Calculated properties

PBEsol ΔSCF on r2SCAN+rVV10 geometries gives a Cl atom (in Cl3Si; bonded to Si) of the adsorbed product of the step SiCl3* → SiCl2* + Cl* (earlier: Si2Cl6 dissociates at its bond to SiCl3; SiCl3 = trichlorosilyl) on bare monoclinic HfO2(-111) (coverage 0.76 per nm²) (remark: not checked against measurements; the product may have lower forms) a Cl 2p3/2 binding energy shift relative to Cl bonded to Si in gas-phase Si2Cl6 of -2.13 eV.
r2SCAN ΔSCF on r2SCAN+rVV10 geometries gives a Cl atom (bonded to Ti) of intact adsorbed TiCl4 on bare (101) surface of anatase TiO2 (adsorption density 0.86 nm⁻²) (remark: not checked against measurements) a Cl 2p3/2 binding energy shift relative to Cl bonded to Ti in gas-phase TiCl4 of -2.65 eV, an initial-state term of ΔE_B(Cl 2p3/2) relative to Cl attached to Ti in TiCl4 gas of -1.14 eV and a core-hole screening part of the Cl 2p3/2 CLS relative to Cl bonded to Ti in an isolated TiCl4 molecule of -1.51 eV.
r2SCAN ΔSCF on r2SCAN+rVV10 geometries gives a Cl atom (bonded to 3 Co of the surface) of the adsorbed product of the step MoO2Cl2 → MoO2Cl* + Cl* on bare Co(0001) surface (adsorption density 1.19 nm⁻²) (remark: not checked against measurements; the product may have lower forms) a Cl 2p3/2 binding energy shift relative to Cl bonded to Mo in gas-phase MoO2Cl2 (work function of the adsorbate-free surface added) of -2.92 eV, a Cl 2p3/2 BE shift, initial-state part (adsorbate-free surface WF added, reference: Cl bonded to Mo in gas-phase MoO2Cl2) of -0.07 eV and a Cl 2p3/2 BE shift due to final-state effects, referenced to Cl bound to Mo in MoO2Cl2 vapor (WF of the adsorbate-free surface added to the BE) of -2.85 eV.
PBEsol ΔSCF on r2SCAN+rVV10 geometries gives a Cl atom (bonded to Si, and to Ir of the surface) of intact adsorbed SiH3Cl on Ir(111)-(2×2) with 0.25 ML of O in fcc sites (adsorption density 0.98 nm⁻²) (remark: not checked against measurements; at best metastable, as a reacted form is lower) a Cl 2p3/2 binding energy shift relative to Cl bonded to Si in gas-phase SiH3Cl (work function of the adsorbate-free surface added) of -0.94 eV.